K$_{2}$TaNbO$_{6}$ [Cm, No. 8] by G0W0+BSE → refractive index at 589 nm including excitonic effects 2.352 [observed: KTa0.5Nb0.5O3 (alloy): refractive index = 2.275 (film, at 488 nm)]
Ti$_{4}$MoGeSi$_{2}$ [Imm2, No. 44], biaxial ε$_{∥}$ = -2.4%, (001) plane by hybrid DFT (HSE06) → volume per atom 14.6 Å³/atom